Task: estimate the r²SCAN result for HfMn9Mo2 (Cm, No. 8).
Answer: spontaneous magnetization 0.28 T and spin polarization at the Fermi level 9 %

Q: What does r²SCAN+rVV10 give for SrCuPuSe3 (Cmcm)?
A: The spontaneous magnetization is 0.39 T.

Task: estimate the r²SCAN result for F9GaNa2Rb3 (P-3m1, No. 164).
Answer: spontaneous magnetization 0.051 T and spin polarization at the Fermi level -100 %

Task: estimate the r²SCAN result for Mg3Sc4Th (P4/mmm, No. 123).
Answer: spontaneous magnetization 0.013 T and spin polarization at the Fermi level 8 %

Q: What does r²SCAN give for Co2Eu3H12 (P-3m1, No. 164)?
A: The spontaneous magnetization is 1.45 T and the spin polarization at the Fermi level is 100 %.

Task: estimate the r²SCAN+rVV10 result for Se2Te4V3 (C2/m, No. 12).
Answer: spontaneous magnetization 0.24 T and spin polarization at the Fermi level 31 %

Task: estimate the r²SCAN+rVV10 result for BaRhS2 (Cmcm).
Answer: spontaneous magnetization 0.040 T and spin polarization at the Fermi level -52 %

Q: What does r²SCAN+U give for CdF6MnPb (P-31c, No. 163)?
A: The spontaneous magnetization is 0.40 T.

Q: What does r²SCAN give for CrNi3Sb4 (P-3m1)?
A: The spontaneous magnetization is 0.30 T and the spin polarization at the Fermi level is 12 %.

Task: estimate the r²SCAN result for Ca5N8Pa3 (R-3m, No. 166).
Answer: spontaneous magnetization 0.026 T and spin polarization at the Fermi level 52 %

Q: What does r²SCAN+rVV10 give for C17H15N2O2 (Cc, No. 9)?
A: The spontaneous magnetization is 0.037 T.

Task: estimate the r²SCAN result for Ba2CdO6Ru (C2/m, No. 12).
Answer: spontaneous magnetization 0.16 T and spin polarization at the Fermi level 100 %

Q: What does r²SCAN give for La4NiAl (P21/m)?
A: The spontaneous magnetization is 0.028 T and the spin polarization at the Fermi level is 8 %.

Task: estimate the r²SCAN result for Co2Ni5Rh5 (C2/m).
Answer: spontaneous magnetization 1.02 T and spin polarization at the Fermi level -41 %

Task: estimate the r²SCAN+U result for Cs2F12PuZn3 (C2/m, No. 12).
Answer: spontaneous magnetization 0.15 T

Task: estimate the r²SCAN result for CaO6SbSr2 (C2/m, No. 12).
Answer: spontaneous magnetization 0.081 T and spin polarization at the Fermi level -100 %